First-principles data

We ran EAM (force field) on Co2 Ni1 Pt6(010) surface (Fmmm) (11.2 Å thick) and found that its surface energy is 2.52 J/m2.
We ran LDA on Ga1 Pt2 Zr2(100) surface (C2/c) (8.8 Å thick) (remark: doubtful: it includes the strain energy of another functional's geometry) and found that its surface energy is 2.35 J/m2.